{"compound": "SnGe2CSi8", "space_group": "C2", "method": "r2SCAN", "atomic volume [A^3/atom]": 19.5}
{"compound": "trigonal As2In6P3Sb", "space_group": "P31m", "method": "r2SCAN", "atomic volume [A^3/atom]": 28.1}